Computed values

rev-vdW-DF2 predicts that the SiCl4–TiSi2(131) adsorption system (Strukturbericht C54 substrate, Si/Ti termination, Miller indices in the a < b < c setting) has a shortest bond from adsorbate Cl to surface Ti of 2.69 Å and a longest Cl-Si bond length within the adsorbate of 2.09 Å.
rev-vdW-DF2 predicts that SiMe3Cl adsorbed on bare TiN(111), ending in Ti (coverage 1.08 per nm², intact) (remark: at best metastable, as a reacted form is lower in r2SCAN+rVV10) has a shortest bond from adsorbate Cl to surface Ti of 2.52 Å.